[HSE] Ca2MgSe3 in Immm, No. 71: calculated direct band gap = 3.378 eV
[SCAN+rVV10] B5PAs2Sb2 in I-4m2, No. 119: calculated electronic band gap = 0.74 eV
[GGA-PBEsol] SrCo2Ga2 in Fddd, No. 70: formation energy = -0.23 eV atom⁻¹
[GGA-PBEsol] Cd4PbTe5 in R-3m, No. 166, pressure: 4.5 GPa: calculated electronic band gap = 0.00 eV